Calculated properties

antiferrodistortive strontium titanium oxide, magnesium atom occupying a titanium lattice site, charge -1, spin 1/2, about C1 symmetry, nucleus: O with 2 Ti at 1.98 to 2.11 Å and 3 Sr at 2.68 to 2.79 Å, 2.38 Å from the atom with the most spin | HSE06 (remark: this charge is never the stable one; some of the distortion may be the host's own) | ¹⁷O A_iso: -44.8 MHz | anisotropic part b of the ¹⁷O hyperfine interaction (A∥ = a_iso + 2b): -68.0 MHz | ¹⁷O quadrupole coupling constant: -7.37 MHz | ηQ: 0.31 | integrated spin magnetization in the atom's Voronoi volume: 0.430 electrons | s-orbital spin population in the atom's PAW sphere: 0.009 electrons
F on O's site in a stack of amorphous Al2O3 between W(110) electrodes with 6.2 more O per nm², interface 1, a-Al2O3 side, 8.6 Å from the electrode's surface plane, site bonded to 3 Al, 8.8×10¹³ /cm² | HSE06 (remark: one site in one model; a lone defect's would differ; not checked against measurements) | E^f at EF of the metal electrode, vs. F2 and O2 molecules: 0.86 eV
wurtzite AlN with 8.33% Ca and 8.33% Ti on the cation sublattice, (0001) film, in-plane biaxial strain -2%, a single quasi-random Al40Ca4Ti4N48 configuration | r2SCAN+rVV10 (remark: this method missed its lab check) | squared thickness-mode coupling factor k_t²: 4.4 %
cubic iridium (Ir) [#225], substitutional V on the Ir site at the (111) intrinsic stacking fault | r2SCAN (remark: not checked against measurements) | segregation energy at the site closest to the fault plane (negative = bound): -0.291 eV
low-density amorphous InGaZnO4 (5.24 g/cm³), Ga atom (neighbours O at 1.87, 1.96, 2.13 and 2.21 Å; nearest metal Zn at 3.02 Å; 1.76 Å from the defect) with the most spin in its sphere at an O vacancy (charge +1; the missing O was bonded to 2 Ga and 1 Zn; nearest metals Ga at 1.8 Å, Zn at 2.1 Å, Ga at 2.5 Å, In at 3.4 Å and In at 3.7 Å) | LAK on r2SCAN geometries (remark: not checked against measurements; a learned potential made the glass; the isotropic part lacks core polarization; this form is never the stable one in HSE06) | ⁶⁹Ga Fermi-contact hyperfine constant: 3525 MHz | principal hyperfine parameter Aii(⁶⁹Ga), smallest by absolute value: 3454 MHz | ⁶⁹Ga hyperfine principal value (intermediate in magnitude): 3460 MHz | largest-magnitude principal value of the ⁶⁹Ga hyperfine tensor: 3663 MHz
Ge (Fd-3m) with Bi on 3.12% of the Ge sites (1.4×10²¹ cm⁻³), periodic array of neutral dopants, at the undoped r2SCAN lattice, no spin-orbit coupling, conduction band edge taken at L | HSE06 on r2SCAN geometries (remark: not checked against measurements) | number of delocalised electrons contributed per dopant: 1
amorphous SiBCN with 8% H (modelled as Si28B24N54C8H10), reaction Si-C + H2O → Si-OH + H-C of one molecule with one Si-C bond, at one 1.93 Å bond picked for a low transition state, with the attacked Si bonded to 3 N and 1 C, and the leaving C to 2 B and 2 Si at angles of 95°, 112° and 129° to the bond | PBE0-D3(BJ) on r2SCAN+rVV10 geometries (remark: the glass is a bond-switching model; this glass's gap and easiest reactions may be those of defects; a higher saddle may lie on the way) | theoretical HOMO–LUMO gap of the transition-state cell at Γ: 3.81 eV
Sn-doped antipolar orthorhombic Pbca ZrO2 with 6.25% of the cation sites occupied by Sn, cell and ions relaxed to zero stress, single Zr30Sn2O64 SQS cell | r2SCAN+rVV10 | ECN(Sn): 6.9 | average bond length of Sn: 2.131 Å | ECN(Zr): 6.8 | average bond length of Zr: 2.150 Å | ECN(O): 3.5 | average bond length of O: 2.146 Å
the aqueous cleavage of the Si-O bond of SiF3-OSi(OH)3 (a cluster model of SiO2) by OH⁻, 3 further explicit waters, etchant at 1 mol/L, associative path | ωB97M-V/SMD//B3LYP-D4 (remark: this method missed its lab check; the change with temperature is unreliable) | Δ‡G at 80 °C (greatest increase from the reactants or any preceding local minimum): 72.5 kJ/mol | decadic logarithm of the Eyring–Polanyi rate per bond in s⁻¹ at 80 °C with etchant at 1 mol dm⁻³: 2.1
gallium(III) nitride (GaN) [#186], periodically ordered alloy containing 1 Sc_Ga per 2 Ga lattice sites, hexagonal wurtzite, P3m1-symmetric GaScN2 cell with no net charge, containing pure Sc (0001) atomic layers, stretched along [0001], free of lateral and shear stress | HSE06 on r2SCAN geometries (remark: not checked against measurements; earlier instabilities weren't tested) | ideal tensile strength estimated at the r2SCAN peak strain: 27.9 GPa
the gas-phase dissociation InMe2(NHtBu) → InMe(NHtBu) + CH3 | B2GP-PLYP-D3(BJ)//ωB97X-D3(BJ) (remark: not checked against measurements) | D_0: 2.66 eV
gaseous Re(O)Me, name: methyloxorhenium | CCSD(T)//ωB97X-D3(BJ) | IE_v: 8.37 eV
F-terminated Si(100)-(2×1) (one F per dimer atom), etch step (*Si)2SiF2 + HCl(g) → (*Si)SiClF2 + *SiH (HCl breaking the Si-Si back bond; once the site has reacted with 1 F2), 1.18 nm² surface cell | HSE06-D3(BJ)//r2SCAN+rVV10 (remark: its k-points omit Γ, so the gap may be too wide) | theoretical band gap of the thin slab before the reaction step, including surface states: 1.91 eV | vacuum-aligned HOMO level of the starting slab: -7.11 eV | E_LUMO − E_vac of the slab before reaction: -5.20 eV | theoretical energy gap Eg of the thin slab with its surface states at the transition state: 1.70 eV | theoretical electronic band gap of the product-adsorbed thin slab, with surface states included: 2.03 eV
a-SiO2 with a surface fluorine concentration of 4.1 at./nm², etch step (*O)SiF3 + CHF3(g) → *OCHF2 + SiF4(g) (CHF3 breaking the last Si-O back bond; once the site has reacted with 1 HF), reacting Si initially has nearest neighbors F at 1.56, 1.57 and 1.57 Å and O at 1.61 Å and loses its bond to the one at 1.61 Å, 1.45 nm² cell | HSE06-D3(BJ)//r2SCAN+rVV10 (remark: one edge is a state of the slab's back; one patch of a glass that a learned potential made; one site of one small amorphous model; the surface is metastable, as it has a lower form) | slab LUMO energy vs. vacuum after reaction, with any gas-phase product removed: -2.32 eV
wurtzite GaN with 8.33% Mg and 8.33% Ti on the cation sublattice, (0001) film, in-plane biaxial strain -2%, a single quasi-random Ga40Mg4Ti4N48 configuration | r2SCAN+rVV10 | density ρ: 5.803 g/cm3 | effective polar phonon frequency (⊥ c): 573 cm-1 | effective polar phonon frequency parallel to c: 533 cm-1
reaction Ti(HN(CH3)2)(N(CH3)2)(NH2)* → Ti(N(CH3)2)(NH2)* + HN(CH3)2* on N/Ti-terminated TiN(100) | harmonic transition-state theory on RPBE//rev-vdW-DF2 | log10 of the rate constant of the forward reaction in s⁻¹ at 200 °C: 8.8 | log10 of the rate constant of the forward reaction in s⁻¹ at 300 °C: 9.7 | log10 of the rate constant of the forward reaction in s⁻¹ at 400 °C: 10.4 | log10 of the backward rate constant in site⁻¹ s⁻¹ at 300 °C and unit coverages: 9.7
wurtzite Ga0.75Sc0.25N with Al on 33.3% of the cation sites, stress-free, one quasi-random Ga20Al16Sc12N48 cell | r2SCAN (remark: not checked against measurements) | ε11^S (static, ⊥ c): 9.83 | ε33^S (static): 12.37
single Ir adatom at a close-packed step of Cu(100) | transition-state theory on RPBE with r2SCAN+rVV10's prefactor (remark: the same calculation in r2SCAN+rVV10 missed its lab check on barriers; the adatom is metastable, as it's lower once it enters or rearranges the surface) | step-edge diffusion hop rate per path along the lower side of the step at 25 °C: 2000 s⁻¹ | step-edge diffusion hop rate per path along the lower side of the step at 100 °C: 140000 s⁻¹ | step-edge diffusion hop rate per path along the lower side of the step at 250 °C: 1.7e+07 s⁻¹ | step-edge diffusion hop rate per path along the lower side of the step at 400 °C: 2.5e+08 s⁻¹
O vacancy (V_O) in an MIM stack of amorphous Al2O3 with Mo(110) electrodes, interface 1, a-Al2O3 side, 5.4 Å from the electrode's surface plane, site bonded to 2 Al, 8.9×10¹³ /cm² | HSE06 (remark: one site in one model; includes a wider rearrangement of the stack; not checked against measurements) | formation energy with EF at the electrode Fermi level, relative to O2 molecules: 4.44 eV | gettering energy of this site's O into interior interstitial sites of the electrode (negative = favorable): 4.03 eV | reaction energy for moving this site's oxygen atom to the nearer interface (negative = exothermic): 0.28 eV
hydrogenated amorphous silicon carbide (SiC:H) with 42% H (modelled as Si40C44H60), one Ar atom, at one cell's bottleneck, centred 1.51 Å from the nearest atom of the undisturbed glass, closest contact Ar to H 2.16 Å | PBE0-D3(BJ) on r2SCAN+rVV10 geometries (remark: not checked against measurements; the glass is a bond-switching model) | activation energy for permeation, from the gas phase to the top of the easiest path through the glass: 1.10 eV | diffusion barrier (highest point on the lowest-barrier path through the glass, relative to the lowest-energy site): 1.21 eV
polar orthorhombic zirconium oxide, lithium atom occupying a zirconium lattice site | HSE06 (remark: a further charge may be stable) | most positive stable charge: 1 e | lowest thermodynamically stable charge state: -3 e
amorphous In2O3, O atom (bonded to 4 In at 2.17 to 2.36 Å), defect-free, quenched sample 4 | LAK on r2SCAN geometries (remark: such values missed their lab check; a learned potential made the glass) | ¹⁷O quadrupole coupling constant (C_Q): 2.57 MHz
Si-alloyed SrHfO3 perovskite with 1 Si on the Hf sublattice per 8 formula units, space group R-3, zero stress | r2SCAN+rVV10 (remark: not checked against measurements) | fractional contribution of oxygen to the valence band edge: 0.97 | Hf contribution to the conduction band minimum: 0.79 | Sr contribution to the conduction band minimum: 0.14 | O contribution to the conduction band minimum: 0.07
gas-phase dissociation ZrCl3(NMe2) → ZrCl3 + NMe2 | B2GP-PLYP-D3(BJ)//ωB97X-D3(BJ) (remark: not checked against measurements) | D_0: 4.00 eV